Simulation summary

With transition-state theory on r2SCAN+rVV10, we obtain for the reaction Ru(C6H6)(chd·H)* + H2 → Ru(chd·H)(H2)* + C6H6 (with further changes of bonds) on methylated amorphous SiO2 (a model of SiOCH), with 2.8 Si-CH3 and 1.4 OH per nm², carrying the product of O-H* + Ru(C6H6)(chd) → O-Ru(C6H6)(chd·H)* (1.45 nm² supercell, gas pressure 10 Pa) (remark: not checked against measurements; a lower path may exist; one patch of a glass that a learned potential made; the slab may have a lower form) an Arrhenius activation energy for reaction from the adsorbed state (250 °C) of 1.15 eV, a base-10 logarithm of the Arrhenius A factor for reaction from the adsorbed precursor state in s⁻¹ at 250 °C of 12.2, a decadic logarithm of the rate coefficient in s⁻¹ for reaction out of the adsorbed state at 250 °C of 1.2 and a decadic logarithm of the reaction probability per incident molecule at 250 °C of -11.9.